Computed values

Formula; Space group; Case; Functional; Remark; Static k value; experiment
HfZrO4; Pmma; 2 + 2 superlattice; GGA-PBE; -; 15.0; Hf0.5Zr0.5O2 (alloy, mixed orthorhombic/tetragonal): static permittivity = 36 (298 K, 10 nm ALD film, oxygen-rich (10 s ozone dose), 1 kHz, zero bias, small-signal capacitance)
Ba2F2BrCl; P21/m; 2 + 2 superlattice; GGA-PBEsol; -; 9.2; -
monoclinic FeSSe; No. 10; m/n superlattice, m = 1, n = 1; GGA-PBEsol; doubtful; 34.4; -
rocksalt BrCs; -; -; GGA-PBEsol; -; 5.7; BrCs (Pm-3m): static permittivity = 6.67
tetragonal ordered MgTe0.5Se0.5; No. 129; m/n superlattice, m = 2, n = 2; GGA-PBE; doubtful; 38.5; -
orthorhombic AgCl2Na; No. 47; m/n superlattice, m = 3, n = 3; GGA-PBEsol; -; 9.1; -
anatase (O2Ti); -; -; DFT-LDA; -; 41.6; static permittivity = 31 (anatase, 298 K, at 1 MHz)
AlN; -; -; GGA-PBEsol; -; 8.6; static permittivity = 9 (approximate)
rhombohedral AlAsGaP; No. 160; m/n superlattice, m = 2, n = 2; GGA-PBEsol; doubtful; 12.2; -
marcasite FeS2; No. 58; -; GGA-PBEsol; doubtful; 26.5; FeS2 (Pa-3): static permittivity = 26.31 (infrared reflectivity oscillator fit)
hexagonal SSeW; No. 187; -; PBE+D3(BJ); doubtful; 12.7; -
trigonal AsMg3P; No. 164; m/n superlattice, m = 2, n = 2; GGA-PBEsol; -; 22.2; -
wurtzite GaN; P63mc; -; GGA-PBEsol; -; 10.4; static permittivity = 9 (hexagonal, 298 K)
trigonal MoS3SeW; No. 156; m/n superlattice, m = 1, n = 1; PBE+D3(BJ); doubtful; 12.9; -
Al2SbAs; P-4m2; 1 + 1 superlattice; GGA-PBE; doubtful; 13.3; -
rhombohedral ordered AlP0.5As0.5; No. 160; -; GGA-PBEsol; -; 11.0; -